Calculated properties

diamond cubic Si in Fd-3m, Cd interstitial defect (Cd_i), charge +1, spin 1/2, about Td symmetry, nucleus: Si with 4 Si at 2.34 to 2.35 Å, 4.88 Å from the atom with the most spin, mean of 4 alike by r2SCAN on HSE06 geometries (remark: this charge is never the stable one; probably depends on the cell's size; the isotropic part lacks core polarization) -> isotropic hyperfine interaction with the ²⁹Si nucleus -66.6 MHz, axial component b of the ²⁹Si hyperfine tensor (A∥ = a + 2b) -4.28 MHz